Simulation summary

When Ca3 Ir1 Zn1 in P2₁/c is calculated with r2SCAN, the average volume per atom is 26.2 Å³ per atom.

We ran r2SCAN on C1 Mg2 Y4 in Cmmm and found that its shear modulus is 41.5 GPa, its Young's modulus is 99.9 GPa, its Poisson's coefficient ν is 0.20, its density ρ is 3.82 g/cm^3, its bulk modulus −V(∂P/∂V) is 55.7 GPa and its elastic anisotropy index Aᵁ is 0.33.

We ran r2SCAN+rVV10 on Cl8 K3 Pu2 in Cmmm and found that its μ_0M_s is 0.37 T and its spin polarization at the Fermi level is 100 %.

We ran HSE06 on Br6 Np1 Rb1 Tl1 in P-31c and found that its computed smallest direct band-gap energy E_g,dir is 2.70 eV.

When Sc2AgAl3 in Fmmm is calculated with r2SCAN, the elastic tensor component C11 is 126 GPa, the elastic tensor component C12 is 55.6 GPa, the elastic tensor component C13 is 49.3 GPa, the elastic tensor component C22 is 184 GPa, the elastic tensor component C23 is 56.5 GPa and the elastic tensor component C33 is 196 GPa.

When PbBrCl in R-3m is calculated with r2SCAN+rVV10 shifted to the HSE06 gap, the refractive index in the long-wavelength limit is 2.11, the ε_inf is 4.46, the real part of the complex refractive index at 589 nm is 2.20, the long-wavelength refractive-index anisotropy is 0.106, the birefringence (λ = 589 nm) is 0.119 and the Abbe number V_d is 18.

We ran r2SCAN+SOC on Cs2 O8 Pb1 Zr3 in R3m and found that its spin-orbit-induced spin splitting in the valence band is 0.00 meV, its spin-orbit-induced spin splitting in the conduction band is 0.00 meV and its spin-splitting parameter α of the conduction band is 0.06 eV Å.

We ran r2SCAN on Ce3 Ni1 S7 Si1 in P6₃ and found that its formation energy is -1.79 eV/atom.

We ran r2SCAN on ScHfCoZn in P4mm and found that its modulus of the Co atomic spin moment with SO coupling is 1.42 μB.

We ran r2SCAN on TiRhIn5 in P4/mmm and found that its shear modulus is 35.6 GPa, its Young's modulus is 94.1 GPa, its Poisson's coefficient ν is 0.32, its density ρ is 8.20 g/cm^3, its bulk modulus −V(∂P/∂V) is 87.5 GPa and its elastic anisotropy index Aᵁ is 0.17.

When La4 P5 Y1 in I4/m is calculated with r2SCAN+rVV10, the ε_2 at 3 eV excluding the intraband (Drude) term is 8.0 and the ε_2 at 5 eV excluding the intraband (Drude) term is 7.7.

We ran r2SCAN on B3 Ta1 W1 in Cmcm and found that its formation energy is -0.57 eV/atom.

When C₁₈H₃₈FeN₁₄Ni in P-1 is calculated with r2SCAN+rVV10, the average volume of nickel atoms by Bader partitioning is 9.4 Å^3, the average volume of iron atoms by Bader partitioning is 7.8 Å^3, the average volume of carbon atoms by Bader partitioning is 8.5 Å^3, the average volume of nitrogen atoms by Bader partitioning is 15.7 Å^3 and the average volume of hydrogen atoms by Bader partitioning is 5.0 Å^3.

We ran r2SCAN on Fe1 Ta3 W2 in P4/mmm and found that its magnetic moment is 0.00 Bohr magnetons per atom.

When Aurivillius Bi₂NbO₅F in Pca2₁ is calculated with r2SCAN, the hole mass parallel to the c-axis is 1.7 m_0 and the m_h* (∥ a) is 2.2 m_0.

When B2 Gd1 Ru1 in Pnma is calculated with r2SCAN, the elastic tensor component C11 is 310 GPa, the elastic tensor component C12 is 86.6 GPa, the elastic tensor component C13 is 121 GPa, the elastic tensor component C22 is 361 GPa, the elastic tensor component C23 is 128 GPa and the elastic tensor component C33 is 304 GPa.